According to HSE06 on r2SCAN+rVV10 geometries, wurtzite AlN with 25% Be and 25% Si on the cation sublattice (cell relaxed to zero stress, single Al$_{24}$Be$_{12}$Si$_{12}$N$_{48}$ SQS, all units switched together via the layered hexagonal phase) has a theoretical band gap (at the transition state) of 3.32 eV.
According to HSE06 on r2SCAN+rVV10 geometries, polar orthorhombic (Pca21) HfO2 with La on 6.25% of the cation sites and H on 3.12% of the anion sites (stress-free, one quasi-random Hf30La2O62H2 cell, lowest unconstrained path found for polarization reversal in 32 formula units) has a theoretical band gap (at the transition state) of 5.67 eV.
At the HSE06 on r2SCAN+rVV10 geometries level, zb-AlN:Sr,Ge with Sr on 25% and Ge on 25% of cation sites (fully relaxed Al$_{24}$Sr$_{12}$Ge$_{12}$N$_{48}$ supercell, one special quasi-random structure) (remark: this method missed its lab check) shows a theoretical band gap (counting any defect levels) of 1.67 eV.
At the HSE06 on r2SCAN+rVV10 geometries level, antipolar orthorhombic (Pbca) Hf0.5Zr0.5O2 with Se on 6.25% of the anion sites (fully relaxed Hf$_{16}$Zr$_{16}$O$_{60}$Se$_4$ supercell, one special quasi-random structure) (remark: not checked against measurements; the antipolar phase is strongly distorted) shows a theoretical band gap (counting any defect levels) of 2.53 eV.
At the HSE06 on r2SCAN+rVV10 geometries level, wurtzite-type ZnO containing Sn at 2.08% of cation sites and charge-balancing cation vacancies at 2.08% of cation sites (fully relaxed Zn$_{46}$SnO$_{48}$ supercell, one special quasi-random structure) (remark: this method missed its lab check) shows a theoretical band gap (counting any defect levels) of 2.17 eV.
According to LDA, the NbOI$_2$-type phase of monolayer NbOI$_2$ (strain of -2% along the halogen-bridged axis, metal-oxygen chain lattice constant held, relaxed from polar initial positions) (remark: not checked against measurements; it has no polar well) has a theoretical band gap of 0.67 eV.
At the r2SCAN+rVV10 level, the ZrSSe-on-ZrSe$_2$ bilayer, AbC AbC stacked, with the ZrSSe layer ordered S-Zr-Se upward (stacking listed bottom to top, anions in uppercase, layers strained to a common in-plane lattice constant) (remark: not checked against measurements) shows a theoretical band gap of 0.71 eV.
At the HSE06 on r2SCAN+rVV10 geometries level, Ga-doped m-ZrO$_2$ (P21/c), 6.25 cat% Ga, with 1.56% compensating O vacancies (lattice-matched to the polar phase's (001) plane under +1% biaxial strain, own minimum-energy orientation, cation disorder from a single Zr$_{30}$Ga$_2$O$_{63}$ SQS) (remark: not checked against measurements) shows a theoretical band gap (counting any defect levels) of 5.26 eV.
According to HSE06 on r2SCAN+rVV10 geometries, rutile TiO2 with 1 Lu for Ti and 1 Ta for Ti in 16 formula units (lowest arrangement found, stress-free, space group Cm) (remark: not checked against measurements; the rutile cell can't hold a distortion that may lower it; 4f levels left out) has a theoretical band gap of 3.37 eV.
At the DD-PBE0 on r2SCAN+rVV10 geometries level, perovskite BaZrO$_3$ with 1 Y substituting for Zr and 1 H interstitial per 8 formula units (lowest in energy of the arrangements tried, cell shape and volume relaxed, space group P1) (remark: not checked against measurements) shows a theoretical band gap of 5.09 eV.
According to HSE06 on r2SCAN+rVV10 geometries, the anatase polymorph of TiO$_2$ with 3 Sb and 1 Li incorporated substitutionally at Ti sites for every 16 formula units (lowest in energy of the arrangements tried, cell shape and volume relaxed, space group C2) (remark: not checked against measurements) has a theoretical band gap of 4.27 eV.
According to HSE06 on r2SCAN+rVV10 geometries, polar orthorhombic Hf$_{0.5}$Zr$_{0.5}$O$_2$ (space group Pca2₁) (Hf$_{16}$Zr$_{16}$O$_{64}$ SQS (one configuration), (011) film strained biaxially by -3%, collective polarization reversal, o-t-o path) has a theoretical band gap (at the transition state) of 5.84 eV.